Relaxed structures from a DFT study of HCl adsorbed on Al-terminated Ni2Al3(10-11)

They can include metastable forms and reference structures, such as a clean host or a free molecule. Learned potentials proposed many of the starting structures, and made any amorphous part.

A slab (Al60ClHNi30), relaxed in rev-vdW-DF2 with the first 50 atoms held:
92
Lattice="11.7163 0 0 -5.5533 10.3166 0 0 0 25" pbc="T T F"
Al 5.361 1.13 6
Al 1.908 3.193 6
Al -1.546 5.256 6
Al 6.716 7.32 6
Al 3.262 9.383 6
Al 2.685 0.572 6.107
Al 8.154 1.882 6.054
Al -0.769 2.635 6.107
Al 4.7 3.946 6.054
Al 7.493 4.698 6.107
Al 1.246 6.009 6.054
Al 4.039 6.762 6.107
Al -2.208 8.072 6.054
Al 0.585 8.825 6.107
Al 6.055 10.136 6.054
Ni 9.837 0.777 7.418
Ni 6.383 2.841 7.418
Ni 2.929 4.904 7.418
Ni -0.524 6.967 7.418
Ni -3.978 9.031 7.418
Ni 7.162 0.221 7.528
Ni 3.708 2.284 7.528
Ni 0.254 4.348 7.528
Ni -3.2 6.411 7.528
Ni 5.063 8.474 7.528
Al 2.598 0.427 8.839
Al -0.856 2.49 8.839
Al 7.407 4.553 8.839
Al 3.953 6.617 8.839
Al 0.499 8.68 8.839
Al 5.391 1.179 8.892
Al 8.184 1.932 8.946
Al 1.937 3.243 8.892
Al 4.73 3.995 8.946
Al -1.517 5.306 8.892
Al 1.276 6.059 8.946
Al 6.746 7.369 8.892
Al -2.178 8.122 8.946
Al 3.292 9.433 8.892
Al 6.085 10.185 8.946
Ni 7.074 0.074 10.257
Ni 3.62 2.138 10.257
Ni 0.166 4.201 10.257
Ni -3.287 6.264 10.257
Ni 4.975 8.328 10.257
Ni 0.945 1.582 10.366
Ni 9.207 3.645 10.366
Ni 5.753 5.708 10.366
Ni 2.299 7.771 10.366
Ni -1.155 9.835 10.366
Al 4.644 3.886 11.63
Al -2.237 7.988 11.639
Al 6.019 10.043 11.644
Al 2.618 0.438 11.713
Al 5.405 1.25 11.742
Al 8.099 1.81 11.65
Al -0.833 2.527 11.72
Al 1.972 3.28 11.734
Al 7.408 4.575 11.708
Al 1.186 5.915 11.668
Al 3.977 6.66 11.742
Al 3.332 9.493 11.712
Al -1.498 5.348 11.769
Al 6.783 7.398 11.781
Al 0.528 8.741 11.776
Ni 9.887 0.863 13.225
Ni 0.836 1.392 13.192
Ni 9.104 3.461 13.225
Ni 2.959 4.979 13.194
Ni 2.183 7.6 13.173
Ni -1.262 9.623 13.24
Ni 6.44 2.948 13.26
Ni 5.607 5.52 13.273
Ni -0.445 7.022 13.271
Ni -3.934 9.11 13.281
Al 2.755 0.682 14.442
Al 5.411 1.079 14.414
Al 7.996 1.607 14.432
Al 1.817 3.228 14.408
Al 4.473 3.6 14.367
Al 7.587 4.846 14.432
Al -2.41 7.705 14.383
Al 3.232 9.373 14.364
Al 5.882 9.896 14.435
Al -0.762 2.617 14.506
Al -1.419 5.186 14.462
Al 6.605 7.341 14.483
Al 1.23 5.864 14.609
Al 3.952 6.741 14.607
Al 0.537 8.753 14.701
H 0.465 8.637 16.304
Cl 2.664 6.258 16.561

A slab (Al60ClHNi30), relaxed in rev-vdW-DF2 with the first 50 atoms held:
92
Lattice="11.7163 0 0 -5.5533 10.3166 0 0 0 25" pbc="T T F"
Al 5.361 1.13 6
Al 1.908 3.193 6
Al -1.546 5.256 6
Al 6.716 7.32 6
Al 3.262 9.383 6
Al 2.685 0.572 6.107
Al 8.154 1.882 6.054
Al -0.769 2.635 6.107
Al 4.7 3.946 6.054
Al 7.493 4.698 6.107
Al 1.246 6.009 6.054
Al 4.039 6.762 6.107
Al -2.208 8.072 6.054
Al 0.585 8.825 6.107
Al 6.055 10.136 6.054
Ni 9.837 0.777 7.418
Ni 6.383 2.841 7.418
Ni 2.929 4.904 7.418
Ni -0.524 6.967 7.418
Ni -3.978 9.031 7.418
Ni 7.162 0.221 7.528
Ni 3.708 2.284 7.528
Ni 0.254 4.348 7.528
Ni -3.2 6.411 7.528
Ni 5.063 8.474 7.528
Al 2.598 0.427 8.839
Al -0.856 2.49 8.839
Al 7.407 4.553 8.839
Al 3.953 6.617 8.839
Al 0.499 8.68 8.839
Al 5.391 1.179 8.892
Al 8.184 1.932 8.946
Al 1.937 3.243 8.892
Al 4.73 3.995 8.946
Al -1.517 5.306 8.892
Al 1.276 6.059 8.946
Al 6.746 7.369 8.892
Al -2.178 8.122 8.946
Al 3.292 9.433 8.892
Al 6.085 10.185 8.946
Ni 7.074 0.074 10.257
Ni 3.62 2.138 10.257
Ni 0.166 4.201 10.257
Ni -3.287 6.264 10.257
Ni 4.975 8.328 10.257
Ni 0.945 1.582 10.366
Ni 9.207 3.645 10.366
Ni 5.753 5.708 10.366
Ni 2.299 7.771 10.366
Ni -1.155 9.835 10.366
Al 8.101 1.802 11.639
Al 4.641 3.876 11.629
Al 2.613 0.432 11.714
Al -0.833 2.52 11.739
Al 1.975 3.274 11.747
Al 7.418 4.578 11.686
Al 1.177 5.897 11.68
Al 3.967 6.621 11.688
Al -2.24 7.994 11.659
Al 0.511 8.712 11.728
Al 5.993 10.048 11.658
Al 5.407 1.238 11.761
Al -1.503 5.358 11.76
Al 6.777 7.414 11.774
Al 3.299 9.472 11.783
Ni 2.203 7.583 13.101
Ni 0.834 1.389 13.198
Ni 6.419 2.987 13.22
Ni 9.105 3.464 13.177
Ni 5.648 5.529 13.2
Ni 9.854 0.833 13.308
Ni 2.942 4.992 13.252
Ni -0.424 7.026 13.309
Ni -3.911 9.115 13.301
Ni -1.247 9.644 13.276
Al 2.757 0.725 14.449
Al 7.964 1.671 14.406
Al 1.778 3.253 14.421
Al 4.47 3.639 14.375
Al 7.6 4.823 14.416
Al -1.41 5.161 14.434
Al 4.056 6.798 14.437
Al -2.371 7.711 14.413
Al 5.402 1.134 14.453
Al -0.784 2.613 14.527
Al 6.68 7.315 14.475
Al 0.65 8.834 14.51
Al 3.242 9.314 14.518
Al 5.903 9.884 14.453
Al 1.238 5.932 14.688
H 1.88 9.196 15.72
Cl 1.588 6.28 16.831

A slab (Al60ClHNi30), relaxed in rev-vdW-DF2 with the first 50 atoms held:
92
Lattice="11.7163 0 0 -5.5533 10.3166 0 0 0 25" pbc="T T F"
Al 5.361 1.13 6
Al 1.908 3.193 6
Al -1.546 5.256 6
Al 6.716 7.32 6
Al 3.262 9.383 6
Al 2.685 0.572 6.107
Al 8.154 1.882 6.054
Al -0.769 2.635 6.107
Al 4.7 3.946 6.054
Al 7.493 4.698 6.107
Al 1.246 6.009 6.054
Al 4.039 6.762 6.107
Al -2.208 8.072 6.054
Al 0.585 8.825 6.107
Al 6.055 10.136 6.054
Ni 9.837 0.777 7.418
Ni 6.383 2.841 7.418
Ni 2.929 4.904 7.418
Ni -0.524 6.967 7.418
Ni -3.978 9.031 7.418
Ni 7.162 0.221 7.528
Ni 3.708 2.284 7.528
Ni 0.254 4.348 7.528
Ni -3.2 6.411 7.528
Ni 5.063 8.474 7.528
Al 2.598 0.427 8.839
Al -0.856 2.49 8.839
Al 7.407 4.553 8.839
Al 3.953 6.617 8.839
Al 0.499 8.68 8.839
Al 5.391 1.179 8.892
Al 8.184 1.932 8.946
Al 1.937 3.243 8.892
Al 4.73 3.995 8.946
Al -1.517 5.306 8.892
Al 1.276 6.059 8.946
Al 6.746 7.369 8.892
Al -2.178 8.122 8.946
Al 3.292 9.433 8.892
Al 6.085 10.185 8.946
Ni 7.074 0.074 10.257
Ni 3.62 2.138 10.257
Ni 0.166 4.201 10.257
Ni -3.287 6.264 10.257
Ni 4.975 8.328 10.257
Ni 0.945 1.582 10.366
Ni 9.207 3.645 10.366
Ni 5.753 5.708 10.366
Ni 2.299 7.771 10.366
Ni -1.155 9.835 10.366
Al 8.104 1.798 11.642
Al 4.651 3.862 11.643
Al 1.193 5.927 11.64
Al -2.255 7.986 11.64
Al 6.004 10.053 11.643
Al 2.61 0.446 11.713
Al -0.842 2.509 11.714
Al 7.417 4.575 11.714
Al 3.964 6.637 11.713
Al 0.521 8.717 11.736
Al 5.413 1.224 11.759
Al 1.961 3.283 11.77
Al -1.494 5.345 11.774
Al 6.77 7.409 11.77
Al 3.321 9.473 11.759
Ni 0.836 1.392 13.205
Ni 9.1 3.465 13.197
Ni 5.638 5.523 13.205
Ni 2.183 7.584 13.196
Ni -1.265 9.643 13.196
Ni 9.879 0.861 13.275
Ni 6.438 2.917 13.275
Ni 2.981 4.983 13.273
Ni -0.476 7.048 13.276
Ni -3.933 9.113 13.273
Al 5.368 1.089 14.449
Al 8.019 1.656 14.45
Al 4.535 3.651 14.418
Al 1.08 5.726 14.418
Al -2.378 7.792 14.418
Al 3.223 9.369 14.449
Al 5.874 9.851 14.418
Al 2.735 0.64 14.464
Al -0.726 2.701 14.469
Al 1.896 3.169 14.475
Al 7.531 4.768 14.469
Al -1.56 5.233 14.482
Al 4.076 6.838 14.464
Al 6.7 7.298 14.475
Al 0.612 8.87 14.527
H 7.288 0.442 16.729
Cl 7.899 1.46 17.341

A slab (Al60ClHNi30), relaxed in rev-vdW-DF2 with the first 50 atoms held:
92
Lattice="11.7163 0 0 -5.5533 10.3166 0 0 0 25" pbc="T T F"
Al 5.361 1.13 6
Al 1.908 3.193 6
Al -1.546 5.256 6
Al 6.716 7.32 6
Al 3.262 9.383 6
Al 2.685 0.572 6.107
Al 8.154 1.882 6.054
Al -0.769 2.635 6.107
Al 4.7 3.946 6.054
Al 7.493 4.698 6.107
Al 1.246 6.009 6.054
Al 4.039 6.762 6.107
Al -2.208 8.072 6.054
Al 0.585 8.825 6.107
Al 6.055 10.136 6.054
Ni 9.837 0.777 7.418
Ni 6.383 2.841 7.418
Ni 2.929 4.904 7.418
Ni -0.524 6.967 7.418
Ni -3.978 9.031 7.418
Ni 7.162 0.221 7.528
Ni 3.708 2.284 7.528
Ni 0.254 4.348 7.528
Ni -3.2 6.411 7.528
Ni 5.063 8.474 7.528
Al 2.598 0.427 8.839
Al -0.856 2.49 8.839
Al 7.407 4.553 8.839
Al 3.953 6.617 8.839
Al 0.499 8.68 8.839
Al 5.391 1.179 8.892
Al 8.184 1.932 8.946
Al 1.937 3.243 8.892
Al 4.73 3.995 8.946
Al -1.517 5.306 8.892
Al 1.276 6.059 8.946
Al 6.746 7.369 8.892
Al -2.178 8.122 8.946
Al 3.292 9.433 8.892
Al 6.085 10.185 8.946
Ni 7.074 0.074 10.257
Ni 3.62 2.138 10.257
Ni 0.166 4.201 10.257
Ni -3.287 6.264 10.257
Ni 4.975 8.328 10.257
Ni 0.945 1.582 10.366
Ni 9.207 3.645 10.366
Ni 5.753 5.708 10.366
Ni 2.299 7.771 10.366
Ni -1.155 9.835 10.366
Al 8.101 1.8 11.641
Al 4.653 3.86 11.641
Al 1.196 5.926 11.643
Al -2.258 7.987 11.643
Al 6.006 10.052 11.643
Al 2.608 0.448 11.714
Al -0.844 2.51 11.712
Al 7.429 4.59 11.736
Al 3.965 6.636 11.712
Al 0.513 8.699 11.714
Al 5.414 1.218 11.774
Al 1.961 3.283 11.771
Al -1.487 5.346 11.759
Al 6.767 7.414 11.759
Al 3.315 9.473 11.77
Ni 0.83 1.396 13.205
Ni 9.091 3.457 13.196
Ni 5.643 5.517 13.196
Ni 2.191 7.582 13.205
Ni -1.262 9.655 13.197
Ni 9.889 0.856 13.273
Ni 6.432 2.922 13.276
Ni 2.974 4.987 13.273
Ni -0.483 7.051 13.275
Ni -3.924 9.107 13.275
Al 7.988 1.6 14.418
Al 4.53 3.665 14.418
Al -1.586 5.243 14.449
Al 1.065 5.724 14.418
Al 6.723 7.279 14.449
Al 5.89 9.841 14.418
Al 2.722 0.641 14.469
Al 5.348 1.107 14.482
Al -0.733 2.712 14.463
Al 1.891 3.172 14.475
Al 7.52 4.743 14.527
Al 4.089 6.83 14.463
Al -2.342 7.847 14.45
Al 0.629 8.891 14.469
Al 3.251 9.359 14.475
H -3.068 6.633 16.725
Cl -2.459 7.653 17.338

A slab (Al60ClHNi30), relaxed in rev-vdW-DF2 with the first 50 atoms held:
92
Lattice="11.7163 0 0 -5.5533 10.3166 0 0 0 25" pbc="T T F"
Al 5.361 1.13 6
Al 1.908 3.193 6
Al -1.546 5.256 6
Al 6.716 7.32 6
Al 3.262 9.383 6
Al 2.685 0.572 6.107
Al 8.154 1.882 6.054
Al -0.769 2.635 6.107
Al 4.7 3.946 6.054
Al 7.493 4.698 6.107
Al 1.246 6.009 6.054
Al 4.039 6.762 6.107
Al -2.208 8.072 6.054
Al 0.585 8.825 6.107
Al 6.055 10.136 6.054
Ni 9.837 0.777 7.418
Ni 6.383 2.841 7.418
Ni 2.929 4.904 7.418
Ni -0.524 6.967 7.418
Ni -3.978 9.031 7.418
Ni 7.162 0.221 7.528
Ni 3.708 2.284 7.528
Ni 0.254 4.348 7.528
Ni -3.2 6.411 7.528
Ni 5.063 8.474 7.528
Al 2.598 0.427 8.839
Al -0.856 2.49 8.839
Al 7.407 4.553 8.839
Al 3.953 6.617 8.839
Al 0.499 8.68 8.839
Al 5.391 1.179 8.892
Al 8.184 1.932 8.946
Al 1.937 3.243 8.892
Al 4.73 3.995 8.946
Al -1.517 5.306 8.892
Al 1.276 6.059 8.946
Al 6.746 7.369 8.892
Al -2.178 8.122 8.946
Al 3.292 9.433 8.892
Al 6.085 10.185 8.946
Ni 7.074 0.074 10.257
Ni 3.62 2.138 10.257
Ni 0.166 4.201 10.257
Ni -3.287 6.264 10.257
Ni 4.975 8.328 10.257
Ni 0.945 1.582 10.366
Ni 9.207 3.645 10.366
Ni 5.753 5.708 10.366
Ni 2.299 7.771 10.366
Ni -1.155 9.835 10.366
Al 8.107 1.797 11.641
Al 4.65 3.863 11.643
Al 1.196 5.924 11.643
Al -2.257 7.988 11.643
Al 6.002 10.053 11.64
Al 2.61 0.447 11.712
Al -0.834 2.527 11.736
Al 7.419 4.573 11.712
Al 3.967 6.636 11.714
Al 0.509 8.701 11.714
Al 5.415 1.219 11.771
Al 1.967 3.283 11.759
Al -1.495 5.351 11.759
Al 6.769 7.41 11.771
Al 3.315 9.472 11.774
Ni 0.828 1.394 13.195
Ni 9.097 3.453 13.196
Ni 5.644 5.519 13.205
Ni 2.192 7.592 13.197
Ni -1.27 9.649 13.205
Ni 9.886 0.858 13.276
Ni 6.428 2.923 13.273
Ni 2.971 4.988 13.275
Ni -0.47 7.043 13.275
Ni -3.927 9.109 13.273
Al 7.984 1.602 14.418
Al 1.868 3.179 14.449
Al 4.519 3.661 14.418
Al -1.54 5.215 14.449
Al -2.373 7.777 14.418
Al 5.889 9.853 14.418
Al 2.721 0.648 14.463
Al 5.345 1.109 14.475
Al -0.742 2.679 14.528
Al 7.543 4.767 14.463
Al 1.112 5.784 14.451
Al 4.083 6.827 14.469
Al 6.705 7.295 14.475
Al 0.623 8.895 14.469
Al 3.249 9.36 14.482
H 0.385 4.561 16.72
Cl 0.993 5.58 17.337
